Calculated properties

Formula & Symmetry & System & Functional & Remark & Result & measured \\
\hline
SiO$_2$ & I4$_1$/amd & - & DFT-PBEsol & doubtful & direction-averaged hole mass m$_h$ (harmonic mean) 2.459 mₑ & - \\
GeZr2O6 & C2 & +1% uniaxial strain along [001] & DFT-PBE & doubtful & direction-averaged hole mass m$_h$ (harmonic mean) 3.758 mₑ & - \\
ZrSn$_2$GeSi$_2$N$_8$ & Pm & - & DFT-PBE & doubtful & direction-averaged hole mass m$_h$ (harmonic mean) 7.779 mₑ & - \\
BaLaScO$_4$ & I4mm & - & DFT-PBEsol & - & direction-averaged hole mass m$_h$ (harmonic mean) 1.375 mₑ & - \\
SrAl$_2$ZrO$_6$ & Imm2 & (001) plane strained biaxially by +1.6% & RPBE & - & direction-averaged hole mass m$_h$ (harmonic mean) 1.317 mₑ & - \\
GaAl$_2$N$_2$P & P2$_1$ & uniaxially strained by +3% along [100], zero transverse strain & PBEsol+D3 & - & direction-averaged hole mass m$_h$ (harmonic mean) 0.449 mₑ & - \\
CaAl$_2$ZrO$_6$ & R32 & under 1.5 GPa pressure & DFT-PBE & - & direction-averaged hole mass m$_h$ (harmonic mean) 0.969 mₑ & - \\
SnPt$_2$S$_2$Te$_3$Se & - & sheet, uniaxial Δa/a$_0$ = +2.4%, with a the shortest lattice vector & r2SCAN+rVV10 & doubtful & direction-averaged hole mass m$_h$ (harmonic mean) 0.584 mₑ & - \\
AuCl & - & sheet, +1% biaxial strain in its plane & WC & - & direction-averaged hole mass m$_h$ (harmonic mean) 0.542 mₑ & - \\
Sr$_2$ZnMoO$_6$ & Fm$\bar{3}$m & (110) plane strained biaxially by -3% & LAK & doubtful & direction-averaged hole mass m$_h$ (harmonic mean) 0.696 mₑ & - \\
ordered Hf$_{0.25}$Ti$_{0.75}$O$_2$ & Pm & (001) plane strained biaxially by +2% & DFT-PBEsol & - & direction-averaged hole mass m$_h$ (harmonic mean) 2.148 mₑ; E$_{strain}$ 1.752 meV per atom; mean in-plane stress σ$_∥$ (positive = tensile) 1.014 GPa & - \\
As2SiO5 & Cmc21 & - & DFT-PBE & - & direction-averaged hole mass m$_h$ (harmonic mean) 2.572 mₑ & - \\
MgHg2ZnS4 & P3m1 & - & DFT-PBEsol & doubtful: the gap is so narrow that the bands may be inverted & direction-averaged hole mass m$_h$ (harmonic mean) 0.214 mₑ & - \\
Hf$_2$ZrO$_6$ & I4/mmm & - & DFT-r2SCAN & doubtful & direction-averaged hole mass m$_h$ (harmonic mean) 0.711 mₑ & - \\
baddeleyite TiO$_2$ & - & under 4 GPa pressure & DFT-PBEsol & doubtful & direction-averaged hole mass m$_h$ (harmonic mean) 2.339 mₑ & TiO2 (anatase, I41/amd) at ambient pressure: hole mass = 0.8 m_e (298 K) \\
InFe3O6 & R3 & - & DFT (LDA) & - & direction-averaged hole mass m$_h$ (harmonic mean) 1.563 mₑ; highest spin magnetic moment among all atomic sites 3.430 Bohr magnetons & - \\
HfZrGe$_2$O$_8$ & P2 & - & TPSS & - & direction-averaged hole mass m$_h$ (harmonic mean) 1.587 mₑ & - \\
K$_2$LiVS$_4$ & Fddd & - & TPSS & - & direction-averaged hole mass m$_h$ (harmonic mean) 2.004 mₑ & - \\
YIn2AlO6 & R3 & -0.8% uniaxial strain along [0001] & SCAN & - & direction-averaged hole mass m$_h$ (harmonic mean) 1.966 mₑ; E$_{strain}$ 0.577 meV per atom; uniaxial stress σ (positive in tension) -1.611 GPa & - \\
ordered AlAs$_{0.5}$P$_{0.5}$ & F$\bar{4}$3m & - & DFT-PBE & - & direction-averaged hole mass m$_h$ (harmonic mean) 0.286 mₑ & - \\
ZrP2S6 & Fdd2 & +1.2% biaxial strain in the (100) plane & DFT-PBE & - & direction-averaged hole mass m$_h$ (harmonic mean) 1.523 mₑ & - \\
In$_3$GaAl$_2$N$_6$ & Cm & - & DFT-PBEsol & - & direction-averaged hole mass m$_h$ (harmonic mean) 0.368 mₑ & - \\
trigonal Se & P3$_2$21 & - & revPBE+D3 & - & direction-averaged hole mass m$_h$ (harmonic mean) 0.307 mₑ & hole mass = 1.4 m_e (trigonal, density-of-states) \\
Zn$_2$Hg$_2$S$_3$Se & Pmm2 & +1.6% uniaxial deformation along [100] & DFT-PBE & doubtful: the gap is so narrow that the bands may be inverted & direction-averaged hole mass m$_h$ (harmonic mean) 0.096 mₑ & - \\
KNbCl6 & I-4m2 & - & optB88-vdW & doubtful & direction-averaged hole mass m$_h$ (harmonic mean) 1.619 mₑ & - \\
ScGaAl$_2$N$_4$ & Cm & -4.5% uniaxial deformation along [010] & DFT-PBE & - & direction-averaged hole mass m$_h$ (harmonic mean) 1.101 mₑ; E$_{strain}$ 20.08 meV per atom; uniaxial stress σ (positive in tension) -12.31 GPa & - \\
ZrTi3O8 & C222 & +2% uniaxial strain along [001] & GFN1-xTB (tight binding) & doubtful & direction-averaged hole mass m$_h$ (harmonic mean) 2.816 mₑ & - \\
CsKPb$_2$I$_6$ & P4/mmm & - & DFT-PBE & - & direction-averaged hole mass m$_h$ (harmonic mean) 0.111 mₑ & - \\
Pb$_3$ZrTi$_2$O$_9$ & Pmm2 & (001) plane strained biaxially by +2% & DFT-PBEsol & doubtful & direction-averaged hole mass m$_h$ (harmonic mean) 0.530 mₑ & - \\
In$_3$GaAlP$_5$ & Imm2 & - & AM05 & - & direction-averaged hole mass m$_h$ (harmonic mean) 0.203 mₑ & - \\
rhombohedral perovskite LaGaO$_3$ & - & uniaxially strained by +1.5% along [0001], zero transverse strain & DFT (LDA) & doubtful & direction-averaged hole mass m$_h$ (harmonic mean) 1.591 mₑ & - \\
w-AlN & - & - & DFT-PBEsol & - & direction-averaged hole mass m$_h$ (harmonic mean) 0.636 mₑ & - \\